DFT results

Within MACE-MPA-0 (machine-learned potential), MnCoF4 (manganese cobalt fluoride) [Cmmm, #65] (uniaxial strain ε = -1.6% along [100]) is found to have an E_strain of 1.245 meV atom⁻¹ and a uniaxial stress σ (positive in tension) of -1.892 GPa. ScTiN2 [P4/mmm] (at 5 GPa) was studied in rSCAN, where its N(E) within ~0.2 eV of EF equals 0.272 states/eV per atom and its ⟨vF⟩ equals 6.893 10⁵ m/s.